InGa4AlSb6 (P3m1, #156) | DFT-HSE06 | computed band gap 0.54 eV